When MnNi₃H₄ (Pm3̄m, No. 221) is calculated with r²SCAN, the heat of formation is -0.04 eV per atom.
We ran r²SCAN on ScPtCu (P-62m) and found that its heat of formation is -0.80 eV per atom.
We ran GGA-PBE on Al₃CrO₆ (R3, No. 146) and found that its heat of formation is -2.70 eV per atom.
When BaLaSb₃ (Fmmm, No. 69) is calculated with GGA-PBE, the heat of formation is -0.88 eV per atom.
When FeSbO₄ (Cm, No. 8) is calculated with PBE+U, the heat of formation is -1.68 eV per atom.
When Sr₂CuF₆ (Cmce, No. 64) is calculated with r²SCAN, the heat of formation is -3.41 eV per atom.
We ran r²SCAN on NiRh₃Al₃ (R3̄, No. 148) and found that its heat of formation is -0.95 eV per atom.
We ran r2SCAN+rVV10 on Ti₂O₃F₂ (Cmmm, No. 65) and found that its heat of formation is -3.48 eV per atom.
When CuBe₂AlS₄ (I4̄, No. 82) is calculated with GGA-PBE, the heat of formation is -0.93 eV per atom.
We ran r2SCAN+U+rVV10 on CaMnSi₂O₆ (C2/c, No. 15) and found that its heat of formation is -3.04 eV per atom. Experimentally, it has a formation enthalpy of -2947.2 kJ/mol (clinopyroxene, 298 K).
We ran r²SCAN on BeF₂ (I4̄2d, No. 122) and found that its heat of formation is -3.50 eV per atom. As measured, BeF2 (quartz type, P3121) has a formation enthalpy of -1026.8 kJ/mol (298 K).
When AlCrVSe₄ (Pmc2₁, No. 26) is calculated with r²SCAN, the heat of formation is -0.93 eV per atom.
When Mn₂Fe₃VO₈ (R3̄m, No. 166) is calculated with r2SCAN+U, the heat of formation is -1.97 eV per atom.
We ran r²SCAN on MgPoO3 (P63) and found that its heat of formation is -1.79 eV per atom.
When YBO₃ (P2₁2₁2₁, No. 19) is calculated with r²SCAN, the heat of formation is -3.29 eV per atom.
When Sn2P2Se6 (R-3) is calculated with HSE06+D3, the heat of formation is -0.25 eV per atom.
We ran r2SCAN+rVV10 on tetragonal BaNi2As2 (I4/mmm) and found that its heat of formation is -0.76 eV per atom.
We ran r2SCAN+rVV10 on Ni2FeCl7 (C2/m) and found that its heat of formation is -1.13 eV per atom.
When CeOsSi₂ (Cmcm, No. 63) is calculated with GGA-PBE, the heat of formation is -0.62 eV per atom.
We ran r²SCAN on AgGaTe2 (Pna21) and found that its heat of formation is -0.34 eV per atom. As measured, AgGaTe2 (I-42d) has a formation enthalpy of -119.6 kJ/mol, or -0.3099 eV/atom (298 K, EMF).
When LiSnF3 (R-3) is calculated with HSE06+D3, the heat of formation is -2.57 eV per atom.
We ran r2SCAN+rVV10 on CuSb (P6₃/mmc, No. 194) and found that its heat of formation is 0.03 eV per atom.
We ran GGA-PBE on half-Heusler HfPdSn (F-43m) and found that its heat of formation is -0.70 eV per atom.
When MgAc₂ZrO₆ (R3̄, No. 148) is calculated with r²SCAN, the heat of formation is -3.59 eV per atom.